At the r²SCAN+rVV10//rev-vdW-DF2 level, the bond-breaking step BF2* → BF* + F* on boron-precovered molybdenum (321), 23.4 B nm⁻² (periodic surface cell of 1.11 square nanometres) (remark: the same calculation in rev-vdW-DF2 missed its lab check on clean surfaces' barriers; the layer has a lower arrangement that the search missed; the barrier may be too high, as the path starts above the reactants' lowest state; the surface itself rearranges; the layer rearranges into a lower form than its reference) shows an activation barrier from the adsorbed reactant of 1.14 eV and an energy of the transition state less that on the clean surface, both relative to the gas of 1.00 eV. According to rev-vdW-DF2, outward hydrogen transport at the (10-10)-oriented ruthenium surface (H areal density 1.4 nm⁻², from the energetically preferred site 2.15–4.3 Å below the surface to that in the top 2.15 Å) has an overall barrier (without zero-point energy) of 0.71 eV, a zero-point correction to the barrier of 0.05 eV and a rate prefactor (300 °C) of 8.7e+12 s⁻¹. At the r²SCAN+rVV10 level, the reaction Si-CH3 + HF → Si-F + CH4 of one molecule with one Si-CH3 bond in porous organosilicate glass (SiCOH) with two methyl groups to three Si (modelled as Si27C18O45H54) (at one 1.84 Å bond picked for a low product, with the attacked Si bonded to 3 O and 1 C, and the leaving C to 3 H and 1 Si at angles of 109°, 111° and 113° to the bond, with the molecule beside it, before it reacts) (remark: the glass is a bond-switching model) shows a Bader charge of the attacked Si of 3.15 e, a Bader charge of the leaving C of -0.74 e, a Bader charge of the molecule's F of -0.81 e and a Bader charge of the transferred H of 0.74 e. At the r2SCAN level, a W–vacancy defect pair (WIn–VIn) in ZnGaInO4 (No. 10) (ordered cation arrangement, most stable geometry at each charge q) (remark: not checked against measurements) shows a relaxation volume (charge 0) of -1.0 Å³, a slope of the formation energy with tensile biaxial strain in the (001) plane (charge 0) of 182 meV/% and a slope of the formation energy with tensile strain under uniaxial stress along [100] (charge 0) of 45 meV/%. According to ωB97M-V//ωB97X-D3(BJ), gaseous MoCp(allyl)(CO)2 (name: (allyl)dicarbonyl(cyclopentadienyl)molybdenum) has a Mo 4d share of the orbital emptied by vertical ionization of 64 %, a C 2p share of the orbital emptied by vertical ionization of 16 %, a O 2p share of the orbital emptied by vertical ionization of 14 % and a root-mean-square radius of the orbital emptied by vertical ionization of 1.8 Å. At the r2SCAN level, O vacancy near the amorphous HfO2/amorphous In3GaZn2O8 interface (1.4 Å into the amorphous HfO2 from interface 2, total charge +1, reaction: H in the O vacancy → the vacancy + H on a nearby anion) (remark: one path at one site in one model; not checked against measurements) shows a forward barrier of 1.22 eV, a reverse barrier of 0.94 eV and a reaction energy (final less initial state) of 0.28 eV. At the CCSD(T)-corrected RPA+rSE//r²SCAN+rVV10 level, AlMe2Cl adsorbed on α-cristobalite SiO2(101) with 4.9 single silanols per nm² (associative (non-dissociative) adsorption at 0.61 nm⁻²) (remark: not checked against measurements; counts from the monomer, though the vapour can be largely dimers) shows an adsorption energy (negative if bound) of -1.36 eV. According to r²SCAN+rVV10//rev-vdW-DF2, CN adlayer on the Al/Co-terminated CoAl(110) surface (periodic surface cell of 0.91 square nanometres) (remark: not checked against measurements; at best metastable in rev-vdW-DF2; the energy of spin polarization is rev-vdW-DF2's; the slab's lower magnetic state isn't used) has a mean formation energy per adsorbate (8.8 per nm², against CH4(g), NH3(g) and H2(g)) of 2.41 eV. According to ωB97M-V//PBE0-D3(BJ), the gas-phase reaction Bi(NMe2)3 + HF → BiF(NMe2)2 + HNMe2 (remark: not checked against measurements) has a reaction enthalpy at 298 K of -70.5 kJ/mol, a Gibbs energy of reaction at 298 K and 1 bar of -84 kJ/mol, a Gibbs energy of reaction at 500 K and 1 bar of -93 kJ/mol and a Gibbs energy of reaction at 700 K and 1 bar of -101 kJ/mol. According to optB88-vdW//rev-vdW-DF2, AlH3Cl(ads) → AlH3(ads) + Cl(ads) on Al-terminated RuAl(100) (remark: this method puts whole depositions too far uphill) has a reaction energy (each species adsorbed separately) of 0.35 eV. According to HSE06, Al3Zr2 (No. 43) (r2SCAN-optimized geometry with lattice parameters c < a < b) has a ballistic conductance per area (across the (001) plane) of 0.473 ×10¹⁵ S/m², a ballistic conductance per area (across the (100) plane) of 0.351 ×10¹⁵ S/m², a ballistic conductance per area (across the (010) plane) of 0.299 ×10¹⁵ S/m², a ballistic conductance per area (across the (110) plane) of 0.330 ×10¹⁵ S/m², a ballistic conductance per area (across the (101) plane) of 0.434 ×10¹⁵ S/m² and a ballistic conductance per area (across the (011) plane) of 0.450 ×10¹⁵ S/m². At the harmonic transition-state theory on r²SCAN+rVV10//rev-vdW-DF2 level, the reaction AlF* + H* → Al* + HF* on Rh(111) (remark: the same calculation in rev-vdW-DF2 missed its lab check on barriers; only an estimate, as no saddle converged; the slab's lower magnetic state isn't used) shows a log10 of the forward rate constant in s⁻¹ (200 °C, per site at unit coverages) of -13.2, a log10 of the forward rate constant in s⁻¹ (300 °C, per site at unit coverages) of -8.5, a log10 of the forward rate constant in s⁻¹ (400 °C, per site at unit coverages) of -5.1 and a log10 of the backward rate constant in s⁻¹ (300 °C, per site at unit coverages) of 12.8. According to transition-state theory on HSE06-D3(BJ)//r²SCAN+rVV10, the reaction Cl* + H* → HCl(g) (recombinative desorption) at the two atoms of one dimer (Ge-Cl and Sn-H) on otherwise bare Ge(001)-(2×1) (2.56 nm² simulation cell) (remark: r2SCAN+rVV10 missed its lab check on barriers; the products lie above the transition state) has a log10 of the rate constant of crossing the barrier in s⁻¹ (300 °C) of 0.1, a log10 of the rate constant of crossing the barrier in s⁻¹ (400 °C) of 2.1 and a log10 of the rate constant of crossing the barrier in s⁻¹ (500 °C) of 3.5. At the PBEsol on r²SCAN geometries level, Ru impurity in TiSi2 (No. 70) (rich limits from the elemental reference phases or the onset of spontaneous vacancy formation, neglecting secondary compound phases) (remark: not checked against measurements) shows an equilibrium activation energy of diffusion as an interstitial, from its most stable site (Ti-rich) of 2.61 eV and an equilibrium activation energy of diffusion as an interstitial, from its most stable site (Si-rich) of 4.62 eV. At the LAK ΔSCF on r²SCAN geometries level, a random atom in amorphous In-Ga-Zn-O (In:Ga:Zn = 1:2:1) (defects: none) (remark: not checked against measurements; a learned potential made the glass) shows a core-level O 1s binding-energy shift (relative to its element's mean in the defect-free film, highest of 32 sites) of 0.93 eV, a scatter (1σ) of the core-level O 1s binding-energy shift (over 32 sites) of 0.44 eV, a core-level O 1s binding-energy shift (relative to its element's mean in the defect-free film, mean over the 3 sites where it's bonded to 2 Ga and 1 Zn) of 0.04 eV, a core-level O 1s binding-energy shift (relative to its element's mean in the defect-free film, mean over the 4 sites where it's bonded to 2 In and 1 Ga) of -0.30 eV, a core-level O 1s binding-energy shift (relative to its element's mean in the defect-free film, mean over the 4 sites where it's bonded to 2 In, 1 Ga and 1 Zn) of -0.03 eV and a core-level O 1s binding-energy shift (relative to its element's mean in the defect-free film, mean over the 5 sites where it's bonded to 1 In and 2 Ga) of 0.30 eV. At the r²SCAN+rVV10 + spin-orbit coupling level, substitutional Si on the B site (Si_B) in freestanding monolayer h-BN (remark: such values missed their lab check) shows a transition level above valence band (+1/0) of 1.05 eV, a transition level relative to the vacuum level (+1/0) of -4.99 eV, a transition level above valence band (0/-1) of 3.90 eV and a transition level relative to the vacuum level (0/-1) of -2.14 eV. According to ωB97X-D3(BJ), gaseous InF2I has a dipole moment of 2.65 D. According to LC-ωPBE-D3(BJ)/SMD//B3LYP-D4 with no outer waters, the aqueous conversion of [Sc(H3SiO4)(H2O)5]²⁺ (octahedral, singlet, ligand bound by 1 O, protonated at O ×3) to [Sc(H3SiO4)(H2O)6]²⁺ (capped trigonal prismatic, singlet, ligand bound by 1 O, protonated at O ×3) (balanced by liquid water; ligand, in any protonation state: silicate) (remark: not checked against measurements) has a standard Gibbs energy change at 25 °C of 18.8 kJ/mol. At the r²SCAN+rVV10//PBE0-D3(BJ) level, the gas-phase reaction Al(acac)(CH3)2 → Al(CH3)2 + acac (acac: acetylacetonate) (remark: not checked against measurements) shows a reaction enthalpy at 298 K of 566.3 kJ/mol. According to HSE06 on r²SCAN+rVV10 geometries, tetragonal (P42/nmc) Hf0.5Zr0.5O2 with uncompensated O vacancies on 1.56% of the O sites (fully relaxed, single Hf16Zr16O63 SQS) (remark: not checked against measurements) has a theoretical band gap (counting any defect levels) of 2.3 eV. According to rev-vdW-DF2, C2H2 on the Si-terminated (111) surface of CoSi2 has a shortest bond from adsorbate C to surface Si of 1.88 Å, a shortest bond from adsorbate C to surface Co of 2.10 Å, a C-H bond length within the adsorbate of 1.10 Å and a C-C bond length within the adsorbate of 1.41 Å. At the LAK level, AlPtZr (No. 190) (relaxed using the r2SCAN functional) shows a mean Fermi velocity of 2.28 ×10⁵ m/s. According to ωB97X-D3(BJ), gaseous Nb(NtBu)(OH)2⁻ (singlet, anion of: (tert-butylimido)dihydroxoniobium) has a zero-point energy of 4.100 eV. According to DD-r²SCAN, Nb on Si's site in 4H-SiC (P63mc) (on the quasi-cubic site of Si, net spin 1 μB at charge 0 and 2 μB at charge -1) (remark: such barriers missed their lab check, and real ones can be far lower) has a classical capture barrier from the configuration-coordinate curves (electron capture at charge 0) of 0.05 eV and a Marcus capture barrier (electron capture at charge 0) of 0.03 eV.